First-principles data

r2SCAN+U+rVV10 shifted to the HSE06 gap gives C2CoCs2O6 in C2/m a refractive index at 589 nm (perpendicular to the ab plane) of 1.62, a refractive index at 589 nm (at 3° from a) of 1.77 and a refractive index at 589 nm (along b) of 1.78. DFT (r2SCAN) gives LaGa2Al in C2/m an elastic constant (C46) of -3.4 GPa. DFT (r2SCAN) gives F6OZn4 in P6_3mc a mean Bader charge (Zn) of 1.48 e, a mean Bader charge (O) of -1.20 e and a mean Bader charge (F) of -0.78 e. DFT (r2SCAN) gives HfSiZn2 in P4/mmm a quadrupole coupling size (Zn) of 13.8 MHz, a highest NQR line (Zn) of 3.69 MHz, a field gradient Vzz (Si) of 5.70 ×10²¹ V/m² and a field gradient's asymmetry (Si) of 0.00.